Simulation summary

At the PBEsol level, Fe1 Ni2 Se4 (Fd-3m, No. 227) (at the lattice parameters of FeNi2S4) shows a nearest-neighbor distance averaged over all atoms of 2.138 Å and a ⟨d_NN⟩ (Se site, 4-fold coordination) of 2.219 Å.
According to PBE, Ge3 N8 Si3 (Pm, No. 6) (uniaxially strained by +0.5% along [100]) has a cell volume per atom of 12 Å^3/atom.
According to LDA, wurtzite BeTe (uniaxially strained by +1.5% along [11-20]) has a strain-induced change in total energy of 1.499 meV per atom and a longitudinal stress in uniaxial tension (+) or compression (−) of 1.637 GPa.
According to PBE, Tl2MnCoBr6 (P-3m1) has a magnetic moment of 0.8 Bohr magnetons per atom.
At the PBEsol level, hexagonal Gd2O3 (+2% (0001) biaxial strain, out-of-plane dimension fixed) (remark: doubtful) shows a m_e* of 2.95 m0.
At the r²SCAN level, Cu1 La1 O3 (Pm-3m, No. 221) (relaxed from Pm-3m) shows a formation enthalpy of -2.3 eV atom⁻¹.
According to rigid-ion Morse (force field), rock-salt BaO (Fm-3m) has a cell volume per atom of 21 Å^3/atom.
According to PBEsol, C1 Mo1 Si1 (I4mm, No. 107) (under biaxial strain of +1.6% in the (001) plane) (remark: without LO-TO splitting) has a maximum zone-center phonon frequency (no LO-TO splitting) of 441 cm-1.
According to PBE, Li8VO6 (R-3) (+2.25% biaxial strain in the (0001) plane) has a highest spin magnetic moment among all atomic sites of 1.072 μ_B.
At the Stillinger-Weber (force field) level, S1 Se1 Zn2 (P3m1, No. 156) (uniaxially strained by -1.5% along [11-20]) (remark: without LO-TO splitting) shows a maximum zone-center phonon frequency (no LO-TO splitting) of 448 cm-1.
At the MACE-MPA-0 (machine-learned potential) level, As1 Ga1 In1 Sb1 (P2221, No. 17) (remark: without LO-TO splitting) shows a maximum zone-center phonon frequency (no LO-TO splitting) of 213 cm-1.
According to PBE, ScAlN2 (P3m1) (at 10 GPa) has a cell volume per atom of 11 Å^3/atom.